The etch step (*Si)(*SiH)2SiF + H2O(g) → (*Si)(*SiH)SiF(OH) + *SiH2 (H2O breaking the Si-Si chain bond) on Si(110):H (1 H per top Si) (in-plane cell area of 1.25 nm²) was studied in HSE06-D3(BJ)//r²SCAN+rVV10 (remark: its k-points omit Γ, so the gap may be too wide), where its computed thin-slab energy gap before the reaction step, taking surface states into account equals 2.51 eV, its energy of the highest occupied state of the initial slab, referenced to vacuum equals -5.70 eV, its E_LUMO (slab, before reaction, vs. vacuum) equals -3.18 eV, its computed energy gap Eg of the thin slab with its surface states at the transition state equals 2.40 eV and its computed gap between the highest occupied and lowest unoccupied levels of the thin slab with adsorbed products, including surface states equals 2.49 eV.
Within HSE06-D3(BJ)//r²SCAN+rVV10, the etch step (*N)SiF3 + HF(g) + H2O(g) → *NH + H2O(g) + SiF4(g) (HF breaking the last Si-N back bond, with H2O as the proton's relay; once the site has reacted with 2 HF; the site also has a dative bond to *NH2) on amorphous Si3N4 surface terminated with 4.3 NH2 and 4.3 NH per nm² (target Si starting with three Si–F bonds (1.61, 1.61, 1.63 Å) and two Si–N bonds (1.72, 2.15 Å), 1.72 Å bond severed, in-plane cell area 1.16 nm²) (remark: one patch of a glass that a learned potential made; one site of one small amorphous model; the surface is metastable, as it has a lower form) is found to have a computed thin-slab energy gap before the reaction step, taking surface states into account of 4.64 eV, an energy of the highest occupied state of the initial slab, referenced to vacuum of -5.59 eV and an E_LUMO (slab, before reaction, vs. vacuum) of -0.95 eV.
Within HSE06-D3(BJ)//r²SCAN+rVV10, the reaction SiH3(g) + H* → SiH4(g) (abstraction by a radical) at a surface C atom on 4H-SiC(000-1):H surface (simulation cell of area 0.98 nm²) (remark: its k-points omit Γ, so the gap may be too wide) is found to have a computed E_LUMO − E_HOMO of the thin slab before the step (surface states counted) of 3.81 eV, an energy of the slab's highest occupied state with respect to vacuum prior to reaction of -4.56 eV, a pre-reaction slab LUMO (vs. vacuum) of -0.75 eV, a computed band gap Eg of the thin slab with surface states at the transition-state geometry of 2.05 eV, a computed E_LUMO − E_HOMO of the thin slab after the step (surface states counted, any volatile product removed) of 1.94 eV and a top of the slab's occupied states referenced to vacuum after the step once any gaseous product has left of -4.64 eV.
The reaction N-AlMeCl* + H → N-AlCl(CH2)* + H2 (hydrogen abstraction by a radical; following N-H* + AlMe2Cl → N-AlMeCl* + CH4; the grafted Al is bonded to one N and one NH2 of the surface) on (NH2 + H)/AlN(10-10) at a coverage of one NH2 on each surface Al and one H on each surface N (simulation cell of area 0.93 nm²) was studied in HSE06-D3(BJ)//r²SCAN+rVV10, where its computed E_LUMO − E_HOMO of the thin slab before the step (surface states counted) equals 4.94 eV, its energy of the slab's highest occupied state with respect to vacuum prior to reaction equals -6.44 eV, its pre-reaction slab LUMO (vs. vacuum) equals -1.50 eV, its computed band gap Eg of the thin slab with surface states at the transition-state geometry equals 3.09 eV, its computed E_LUMO − E_HOMO of the thin slab after the step (surface states counted, any volatile product removed) equals 3.56 eV and its top of the slab's occupied states referenced to vacuum after the step once any gaseous product has left equals -6.01 eV.